DFT results

The coherent twin interface on the (111) plane in indium arsenide [F-43m, cubic] (a rotation twin, under 2% compressive biaxial strain in the plane, repeated every 36 Å) was studied in TASK on r2SCAN geometries (remark: not checked against measurements), where its theoretical band gap of the perfect crystal equals 0.744 eV. The shifted (110) antiphase boundary in gallium antimonide [F-43m, cubic] (after sliding sideways from the ideal structure, repeated every 30 Å) was studied in r2SCAN meta-GGA (remark: not checked against measurements), where its theoretical band gap of the perfect crystal equals 0.420 eV. The I2 stacking fault on (0001) in CdS [P63mc] (under 2% tensile biaxial strain in the plane, repeated every 46 Å) was studied in r2SCAN meta-GGA (remark: not checked against measurements), where its theoretical band gap of the perfect crystal equals 1.575 eV.